First-principles data

[r²SCAN] Ta2CrMn2Fe (C2/m) (remark: doubtful): mean distance from the Ta site to its 16 nearest neighbours = 2.891 Å